vdW-DF-C09 gives Sr4AuZn3 [Pmm2] (-3% biaxial strain in the (001) plane) an atomic volume of 28.2 Å3/atom.
PET-OMat-S (machine-learned potential) predicts that Ga2 O8 P1 Ta1 [Cmmm] (at 6 GPa) has an atomic volume of 9.8 Å3/atom.
DFT-PBEsol predicts that Hf1 In1 N4 Ti2 [P2/m] has an atomic volume of 10.7 Å3/atom.
DFT-r2SCAN predicts that Sr2RuRhO6 [R-3] has an atomic volume of 12.2 Å3/atom.
BLYP predicts that Co2AlSn2 [P-3m1] has an atomic volume of 17.4 Å3/atom.
vdW-DF-cx predicts that Cl1 F4 Ge2 I1 K2 [Pm] has an atomic volume of 24.7 Å3/atom.
DFT-PBEsol gives SrCaIr3Rh [R-3m] (R-3m order with 25% unlike pairs) an atomic volume of 18.0 Å3/atom.
DFT-r2SCAN predicts that Fe1 Ga1 Mo1 [I4mm] (remark: doubtful) has an atomic volume of 13.0 Å3/atom.
DFT (LDA) gives Cl1 Sc1 Se1 [Pmmn] an atomic volume of 23.0 Å3/atom.
DFT-PBEsol gives Al2 Ge1 Mn1 [Cmcm] (+3% biaxial strain in the (010) plane) an atomic volume of 14.4 Å3/atom.
DFT-r2SCAN gives Sn4Ge3Si3 [Imm2] (-3% biaxial strain in the (001) plane) an atomic volume of 25.5 Å3/atom.
MACE-MPA-0+D3(BJ) (machine-learned potential) predicts that Lu1 O9 Ta3 [Pnma] has an atomic volume of 11.5 Å3/atom.